Crystal, Space group, Method, Enthalpy of mixing ΔH_mix from the R32 end members Lu₂C₃N₆ and In₂C₃N₆ [meV atom⁻¹]
InLuC₃N₆, "R3, rhombohedral", TPSSh, 0.208